With HSE06 hybrid DFT, we obtain for a Si dangling bond (backed by three Si, a model of the Pb1 centre) near the interface of SiO2 on Si(001) under 1.5% biaxial tension (depth in Si = 1.1 Å, relative to interface 1) (remark: one site in one model; this method failed its lab check) a charge transition level above the Si VBM for +1 → 0, at the fixed geometry of the initial charge state of 0.37 eV, a Franck-Condon relaxation energy in charge state 0 after the vertical transition from +1 of 0.33 eV, a charge transition level above the Si VBM for 0 → +1, at the fixed geometry of the initial charge state of -0.25 eV, a Franck-Condon relaxation energy in charge state +1 after the vertical transition from 0 of 0.29 eV and a mass-weighted distortion ΔQ (+1/0) of 2.8 amu^½ Å.
With HSE06 hybrid DFT, we obtain for an O vacancy near the interface of HfO2 on Si(001) (1.0 Å into the amorphous HfO2 from interface 2, the lower (001) face of Si against HfO2, at a site bonded to 1 Hf + 1 Si) (remark: one site in one model; one charge is only metastable; a lower structure may be missing; this method missed its lab check) a charge transition level above the Si VBM for +2 → +1, at the fixed geometry of the initial charge state of 0.61 eV, a Franck-Condon relaxation energy in charge state +1 after the vertical transition from +2 of 0.64 eV and a mass-weighted distortion ΔQ (+2/+1) of 5.0 amu^½ Å.
With HSE06 hybrid DFT, we obtain for interstitial O near the interface of HfO2/SiO2 on Si(001) (d = 0.6 Å into Si from interface 1, upper SiO2/Si(001) face, 2-fold Si coordination for q = 0, 2-fold for q = -2) (remark: one site in one model; one charge is only metastable; not converged with the cell's size; this method missed its lab check; includes rebonding) a charge transition level above the Si VBM for -1 → 0, at the fixed geometry of the initial charge state of 0.72 eV, a Franck-Condon relaxation energy in charge state 0 after the vertical transition from -1 of 3.66 eV and a mass-weighted distortion ΔQ (0/-1) of 11.4 amu^½ Å.
Calculations on a Si vacancy near the interface of Si3N4 on Si(001) (2.5 Å into the Si from interface 2, at a site bonded to 4 Si) with HSE06 hybrid DFT (remark: one site in one model; one charge is only metastable; includes a wider rearrangement of the stack; not converged with the cell's size; this method missed its lab check) yield a charge transition level above the Si VBM for 0 → -1, at the fixed geometry of the initial charge state of 1.30 eV, a Franck-Condon relaxation energy in charge state -1 after the vertical transition from 0 of 0.16 eV, a charge transition level above the Si VBM for -1 → 0, at the fixed geometry of the initial charge state of 0.87 eV, a Franck-Condon relaxation energy in charge state 0 after the vertical transition from -1 of 0.27 eV and a mass-weighted distortion ΔQ (0/-1) of 1.3 amu^½ Å.
With HSE06 hybrid DFT, we obtain for interstitial H near the Si4O5N2/Si(001) interface (1.9 Å from interface 2 in a-Si4O5N2, bonded to 1 N for q = +1 and to 1 Si for q = -1) (remark: one site in one model; one charge is only metastable; this method missed its lab check; includes rebonding) a charge transition level above the Si VBM for 0 → +1, at the fixed geometry of the initial charge state of 0.17 eV, a Franck-Condon relaxation energy in charge state +1 after the vertical transition from 0 of 1.29 eV and a mass-weighted distortion ΔQ (+1/0) of 8.6 amu^½ Å.